DFT results

Compound	System	Theory	Remark	E_segr vs the same defect in bulk TiSi2 (<0 = bound) [eV]
diffusion of the Ti self-interstitial along the coincidence interface of C54 TiSi2(001) with N-terminated wurtzite AlN(000-1)	matched at 4:9 surface cells, rotated by 0.1°, AlN strained by 2.5% and 1.9%, with a the shortest axis and c the longest	RPBE	the same calculation in r2SCAN missed its lab check; an idealized interface; the defect's lowest form includes an antisite, and might come apart	-2.97
diffusion of the interstitial N along the (113) twin boundary in C54 TiSi2	with a the shortest axis and c the longest	DFT-r2SCAN	not checked against measurements	-1.84